Simulation summary

ordered In₀.₇₅Ga₀.₂₅Te₀.₅Se₀.₅ (Cm)
functional: PBE+D3(BJ)
average interlayer spacing: 8.517 Å

CuMg₃Cl₈ (P2/m)
functional: PBE+D3(BJ)
average interlayer spacing: 5.808 Å